According to HSE06, TlBaLaSc2Se2S4 [Cc, monoclinic] has a calculated band-gap energy of 2.36 eV.